HfSc5Zn6(010) slab [Cmmm], 14.0 Å slab by DFT (r2SCAN) -> density of states within about 0.2 eV of the Fermi energy 0.988 states/eV per atom